Simulation summary

crystal; space group; system; theory; computed E_gap [eV]; observed
1T-niobium(IV) telluride; -; uniaxially strained by -2.4% along [11-20]; HSE06+D3(BJ); 0.0; unstrained NbTe2 (phase not stated): band gap 0 eV (metallic, no gap)
Ag2YbLiSb2; P-3m1; -3% equibiaxial strain in (0001); r2SCAN meta-GGA; 0.0; -
Al4B3P7; Imm2; -; PBEsol+D3; 0.7; -
ZrV2N; Cmmm; at 10 GPa; PBEsol+DMFT; 0.0; -